Compound & System & Method & Remark & Result \\
\hline
m-Hf$_{0.5}$Zr$_{0.5}$O$_2$ (111) slab in vacuum (P21/c, 3 cation layers) & lateral cell dimensions optimized, areas counted as cut, Hf and Zr on alternating atomic planes, nothing adsorbed & r2SCAN+rVV10 & not checked against measurements & mean cation q$_{Bader}$ (cation layer 1 from the surface, two-face average) 2.62 e; mean cation q$_{Bader}$ (cation layer 2 from the surface, two-face average) 2.66 e \\
a free-standing (010) film of 6 cation layers cut from monoclinic (P21/c) HfO2 & with 1 H2O taken up on each face per 26 Å² cell & r2SCAN+rVV10 & not checked against measurements; sensitive to the arrangement of H & mean QTAIM charge of the cations in cation plane 1 from the surface with the higher vacuum level 2.64 e; mean QTAIM charge of the cations in cation plane 2 from the surface with the higher vacuum level 2.65 e; mean QTAIM charge of the cations in cation plane 3 from the surface with the higher vacuum level 2.65 e; mean QTAIM charge of the cations in cation plane 4 from the surface with the higher vacuum level 2.65 e; mean QTAIM charge of the cations in cation plane 5 from the surface with the higher vacuum level 2.65 e; mean QTAIM charge of the cations in cation plane 6 from the surface with the higher vacuum level 2.64 e \\
freestanding (101)-oriented tetragonal ZrO$_2$ (P42/nmc) thin film with a thickness of 5 cation layers & indices referred to a 3.6 × 3.6 × 5.2 Å cell, 4 O adsorbed as peroxide per 45 Å² surface cell on each side & r2SCAN+rVV10 & not checked against measurements & mean QTAIM charge of the cations in cation plane 1 from the surface with the higher vacuum level 2.64 e; mean QTAIM charge of the cations in cation plane 2 from the surface with the higher vacuum level 2.68 e; mean QTAIM charge of the cations in cation plane 3 from the surface with the higher vacuum level 2.69 e; mean QTAIM charge of the cations in cation plane 4 from the surface with the higher vacuum level 2.68 e; mean QTAIM charge of the cations in cation plane 5 from the surface with the higher vacuum level 2.64 e \\